Simulation summary

Al₅NiTi (No. 160), Hf_Ti center, substitution level 1/4 | HSE06 | electronic DOS in a window of about ±0.4 eV centered on the Fermi energy 0.385 states/eV per atom
AgInMgSe₃ (No. 8) | PET-OMat-S (machine-learned potential) | V/N 28.3 Å3/atom